Simulation summary

N substituting for O (4-fold site) in CaCu2O3 in Pmmn (1 in 24) was studied in SevenNet-0 (machine-learned potential), where its energy of substitution equals 3.6 eV. A molybdenum substitutional on zirconium (Mo_Zr) in ZrRu₃C in Pm-3m (substituted fraction x = 1/8) was studied in SCAN (remark: doubtful: it includes the strain energy of another functional's geometry), where its energy of substitution equals 3.2 eV. Pb substituting for Fe (4-fold site) in Fe5B2Si in Fmmm (1 in 20) was studied in SevenNet-0 (machine-learned potential), where its energy of substitution equals 6.1 eV. Within OFR2, a bromine substitutional on fluorine (Br_F) (2-fold site) in NaAgTl₂F₆ in R3 (substituted fraction x = 1/18) (remark: doubtful: it includes the strain energy of another functional's geometry) is found to have an energy of substitution of 1.4 eV. In substituting for Si in orthorhombic ZnSiN2 in Pna21 (1 in 8) was studied in MACE-MPA-0 (machine-learned potential), where its energy of substitution equals 4.6 eV. Within PBEsol, a platinum substitutional on copper (Pt_Cu) in L12 AuCu₃ in Pm-3m (substituted fraction x = 1/24) is found to have an energy of substitution of -0.2 eV. Within PBEsol, Ta substituting for W in WTi2SiC4 in P3m1 (1 in 4) is found to have an energy of substitution of -1.2 eV. Within HSE06, a carbon substitutional on oxygen (C_O) (next to 4 Y) in Y₂Mo₂O₇ in I4₁/amd (substituted fraction x = 1/28) (remark: doubtful: it includes the strain energy of another functional's geometry) is found to have an energy of substitution of 9.0 eV. Within r2SCAN+rVV10, a platinum substitutional on indium (Pt_In) in cubic indium mononitride (substituted fraction x = 1/27) is found to have an energy of substitution of 4.3 eV. An aluminum substitutional on tungsten (Al_W) in D019 WIr₃ in P6₃/mmc (substituted fraction x = 1/6) was studied in PET-MAD-S 1.6 (machine-learned potential), where its energy of substitution equals -0.8 eV. Within r2SCAN+D3(BJ), a carbon substitutional on oxygen (C_O) (site 3 of 3) in Ru₂O₅ in C2/c (substituted fraction x = 1/20) is found to have an energy of substitution of 4.5 eV. Within PBEsol, a bismuth substitutional on selenium (Bi_Se) (next to 6 Pb) in MgPb₂Se₃ in P-3m1 (substituted fraction x = 1/12) is found to have an energy of substitution of 2.2 eV. A scandium substitutional on lutetium (Sc_Lu) in LuPt₂Si₂ in P4/nmm (substituted fraction x = 1/8) was studied in HSE06 (remark: doubtful: it includes the strain energy of another functional's geometry), where its energy of substitution equals 0.4 eV. Within vdW-DF-cx, N substituting for C (5-fold site) in CsNaC2 in Pbcm (1 in 16) (remark: doubtful: it includes the strain energy of another functional's geometry) is found to have an energy of substitution of -0.8 eV. A sulfur substitutional on oxygen (S_O) in UOTe (uranium oxide telluride) in P4/nmm (substituted fraction x = 1/8) was studied in MACE-MPA-0 (machine-learned potential), where its energy of substitution equals 4.0 eV. A carbon substitutional on sulfur (C_S) in Ag₄TeO₄S in P2₁3 (substituted fraction x = 1/4) was studied in MACE-MPA-0 (machine-learned potential), where its energy of substitution equals 2.9 eV. Within r2SCAN, a mercury substitutional on indium (Hg_In) in Y₄Zn₃In in R-3m (substituted fraction x = 1/4) is found to have an energy of substitution of 0.1 eV. Within BEEF-vdW, a lanthanum substitutional on titanium (La_Ti) in Ti₃Sn in Pm-3m (substituted fraction x = 1/24) is found to have an energy of substitution of 1.1 eV. A germanium substitutional on magnesium (Ge_Mg) in CaTi2O4-type magnesium aluminium oxide (substituted fraction x = 1/6) was studied in MS-PBEl (remark: doubtful: it includes the strain energy of another functional's geometry), where its energy of substitution equals 5.2 eV. Within PET-OMAD-S (machine-learned potential), a lead substitutional on indium (Pb_In) (site 2 of 2) in Mg₅In₄Ga in P4/mmm (substituted fraction x = 1/16) is found to have an energy of substitution of 0.2 eV. A zinc substitutional on thallium (Zn_Tl) (site 1 of 2) in KNaTl₂O₂ in Cm (substituted fraction x = 1/12) was studied in HSE06 (remark: doubtful: it includes the strain energy of another functional's geometry), where its energy of substitution equals 0.2 eV. A strontium substitutional on barium (Sr_Ba) in BaPt₂In in P6₃/mmc (substituted fraction x = 1/8) was studied in LDA (remark: doubtful: it includes the strain energy of another functional's geometry), where its energy of substitution equals 0.0 eV. A niobium substitutional on antimony (Nb_Sb) (site 2 of 2) in hexagonal GST147 in P-3m1 (substituted fraction x = 1/16) was studied in r2SCAN+rVV10, where its energy of substitution equals -0.3 eV. A bromine substitutional on selenium (Br_Se) (6-fold site) in Sb₂SeTe₂ in P-1 (substituted fraction x = 1/6) was studied in r2SCAN+D3(BJ), where its energy of substitution equals 0.0 eV.